First-principles data

Within GGA-PBE, tetragonal BaNb2O6Pb [P4mm] is found to have a near-Fermi-level density of states (DOS, window half-width ≈ 0.2 eV) of 0.288 states/eV per atom.
Within HSE, a nanosheet of vanadium(III) oxybromide (remark: doubtful: this k-mesh is coarse for a metal) is found to have an E_vac − E_CBM of 4.48 eV.